Computed values

Formula & Symmetry & System & Functional & Remark & Result \\
\hline
TaWMo & Fmm2, no. 42 & - & PBE & - & electronic density of states near the Fermi level (within about 0.2 eV) 0.493 states/eV per atom; average band velocity magnitude at E$_{F}$ 7.450 10⁵ m/s \\
ordered Cd$_{0.5}$Zn$_{0.5}$S & P3m1, no. 156 & point defect Sb$_{\mathrm{Cd}}$, dopant: Sb, 25% & PBE & doubtful & M$_{tot}$ per cell 0.343 μ_B; highest spin moment of any atom 0.077 μ_B \\